DFT results

tetragonal LaRhAsF (space group P4/nmm, tetragonal) by PET-MAD-S 1.6 (machine-learned potential) (remark: without LO-TO splitting) -> top zone-centre optical mode 250 cm⁻¹